Calculated properties

GeCr2SiSe6 in No. 146 / r2SCAN+rVV10 / conduction-band effective mass 0.52 m₀
Pb2LuNbO6 in No. 225 / PBE0 / computed smallest direct gap 4.538 eV